Crystal, System, Functional, Remark, Result
α-cristobalite SiO2(101) with 4.9 single silanols per nm², "band of the O-H stretch of hydrogen-bonded OH bonded to Si (the higher in wavenumber of 2 such; one mode per cell) at the reacting site after the step O-H* + Hf(MeCp)2Me(OMe) → O-Hf(MeCp)2(OMe)* + CH4, 1.6 nm² cell", DFT-PBEsol, "not checked against measurements; the product may have lower forms; rough, from few k-points", "infrared band strength per cell, summed over the two in-plane axes 910 km/mol"
adsorbate-free Si(001)-(2x1), "band of the bend of SiH bonded to C and two Si (the 3rd highest in wavenumber of 3 such; one mode per cell) at the reacting site after the step Si2H6(g) → Si2H5* + H* (at the two atoms of one dimer (bare Si and bare C)), 2.4 nm² cell", rev-vdW-DF2, not checked against measurements; the product may have lower forms, per-cell infrared absorption intensity for light polarized normal to the surface 0.0 km/mol